compound & space group & functional & remark & result \\
\hline
VRbN$_2$ & Fd$\bar{3}$m & vdW-DF3-opt2 & - & incompressibility 110 GPa \\
ScY$_3$C$_2$Te$_2$ & P3m1 & DFT (PBEsol) & - & incompressibility 97 GPa \\
InAuSe$_2$ & R3m & LAK & - & mean density of states in a window of roughly ±0.2 eV centred on E$_F$ 0.218 states/eV per atom; mean Fermi speed 1.981 10⁵ m/s \\
Zr$_2$N & P$\bar{3}$1m & r2SCAN-L & doubtful: it includes the strain energy of another functional's geometry & formation energy -1.29 eV per atom \\
Y$_2$Mg & P4/mmm & r2SCAN meta-GGA & - & formation energy -0.07 eV per atom \\
Ni4Zn3Al & I4/mmm & HSE03 & without LO-TO splitting & maximum zone-center phonon frequency (no LO-TO splitting) 323 cm-1 \\
PbCsSb & P6$_3$mc & DFT-LDA & - & calculated bandgap 0.52 eV \\
Mo$_2$CdMgN$_4$ & P$\bar{3}$m1 & optB88-vdW & - & mean density of states in a window of roughly ±0.2 eV centred on E$_F$ 0.077 states/eV per atom \\